Calculations on B_C–B_Si in 3C-silicon carbide (3C polytype, q = -1, S = 1/2, near-C3v symmetry) with DD-PBE0 on HSE06 geometries yield a net spin on all the B atoms of 0.58 electrons, a net spin on all the C atoms of 0.30 electrons and a net spin on all the Si atoms of 0.12 electrons. Calculations on Mg_B–Si_B in c-boron nitride (Q = +1, S = 1/2, point group ~Cs) with DFT-HSE06 yield a net spin on all the B atoms of -0.02 electrons, a net spin on all the Mg atoms of 0.03 electrons, a net spin on all the N atoms of 0.98 electrons and a net spin on all the Si atoms of 0.00 electrons. With DFT-HSE06, we obtain for B on Si's site next to a vacancy of O in HfSiO4 [I41/amd] (charge 0, spin 1/2, about Cs symmetry) a net spin on all the B atoms of 0.07 electrons, a net spin on all the Hf atoms of 0.60 electrons, a net spin on all the O atoms of 0.31 electrons and a net spin on all the Si atoms of 0.01 electrons.